[r²SCAN+D3(BJ)] PdPtSTe (R3m, no. 160), isolated sheet, layer count 2 (remark: doubtful): work function = 5.74 eV
[PBEsol] LaNi2Ge2 (I4/mmm, no. 139), (100) surface, 4.2 Å slab: density of states within about 0.2 eV of the Fermi level = 0.879 states/eV per atom
[PBEsol] ordered CdTe0.75Se0.25 (P-43m, no. 215): calculated widest gap near the Fermi level = 0.502 eV, calculated gap between filled and empty levels = 0.502 eV
[PET-OMat-S (machine-learned potential)] Ga2AlAsSb2 (Imm2, no. 44), Sn_{Al} defect, substituted fraction x = 1/5: substitution energy = 0.79 eV
[r²SCAN0+D4] K2Na3Cl5 (I4/mmm), (100) surface, 8.4 Å film: ionization energy = 7.57 eV
[PBE] Mo4FeCoB4 (P4/m): formation energy = -0.44 eV per atom
[PET-MAD-S 1.6 (machine-learned potential)] YPtGa3 (I-4m2, no. 119), Zn_{Ga} defect (5-fold site), substituted fraction x = 1/15: substitution energy = 0.19 eV
[PBEsol] anti-CdI2-type Ti2O, (10-10) surface, 15.3 Å slab: work function = 3.70 eV
[r2SCAN] ZrTa2C3 (P-3m1): lattice constant a = 3.206 Å, lattice constant c = 7.871 Å
[PBE+D3(BJ)] CdSiS3 (P3m1): formation energy = -0.37 eV per atom
[PW91] Cd4Mg2Zn2Se3Te5 (Pm): hole mass (harmonic mean over directions) = 0.236 m_e
[PBEsol] LiO4Br, S_{Br} defect in a sheet, substituted fraction x = 1/4: ionization energy = 8.24 eV
[MACE-MPA-0 (machine-learned potential)] Sc2AlN3 (I4/mmm, no. 139): elastic constant C44 = 164.4 GPa
[PBEsol] Hf2RuNi (P4/mmm, no. 123), (110) surface, 8.9 Å slab: density of states within about 0.2 eV of the Fermi level = 0.803 states/eV per atom
[LDA] Sb2SeSTe (P2/m, no. 10), isolated sheet, layer count 2: ionization energy = 5.38 eV
[PBEsol] Pt2Ni6GeSi3 (Pm, no. 6), neutral V_{Pt} defect (next to 7 Ni, 1 Pt and 5 Si), 24-atom simulation cell, with respect to the elemental phases: formation energy = 1.42 eV
[LDA] Si2N2O (Cmc21, no. 36), Ga_{Si} defect, dopant: Ga, 12.5%: calculated widest gap near the Fermi level = 5.176 eV, calculated gap between filled and empty levels = 0.000 eV
[SevenNet-l3i5 (machine-learned potential)] CsTiI2Cl (P4/mmm, no. 123): volume = 35.8 Å³ per atom
[PBEsol] KLiBi2O6 (R3, no. 146), neutral Li_{Bi} defect (site 2 of 2), 30-atom host supercell: calculated widest gap near the Fermi level = 0.985 eV, calculated gap between filled and empty levels = 0.000 eV
[PBE] halite (NaCl), (110) surface, 10.0 Å slab: electron affinity = 1.99 eV; vs experimental value: NaCl (rock salt, Fm-3m): electron affinity 0.5 eV (single crystal, from lowering of Na work function at Na colloids in NaCl, photoconductivity versus photoemission threshold)
[PBE] TaNb3Ge2Se2 (C2, no. 5): mean distance from Nb to its 6 nearest neighbours = 2.638 Å, mean distance from Ta to its 6 nearest neighbours = 2.650 Å
[PBEsol] TaNb2 (Fmmm): density of states within about 0.2 eV of the Fermi level = 1.457 states/eV per atom, mean Fermi velocity = 4.657 10⁵ m/s
[LDA] double perovskite Sr2LiReO6 (Fm-3m) (remark: doubtful): hole mass (harmonic mean over directions) = 1.455 m_e
[MACE-MPA-0+D3(BJ) (machine-learned potential)] Sb2Se2Te (R3m, no. 160), neutral V_{Se} defect (3-fold site), 35-atom supercell at +3% equibiaxial strain parallel to (0001), pure elements as reservoirs: formation energy = 1.33 eV